{"compound": "InGaZnO₄ quenched into the amorphous state at 3 K ps⁻¹", "system": "O atom (bonded to 1 In, 1 Ga and 1 Zn at 1.79 to 2.05 Å), quenched structure 2, no defects", "method": "r²SCAN", "remark": "such values missed their lab check; a learned potential made the glass", "NQCC C_Q for ¹⁷O [MHz]": 4.48, "quadrupolar asymmetry parameter η_Q": 0.59}